RuPdGa2 (Fm-3m) was studied in MACE-MPA-0 (machine-learned potential), where its lowest q = 0 optical phonon frequency ν_opt (minus sign if imaginary) equals 133.8 cm⁻¹.
Be2SSe (P-4m2, no. 115) was studied in PBEsol+D3(BJ), where its calculated smallest direct gap equals 2.483 eV.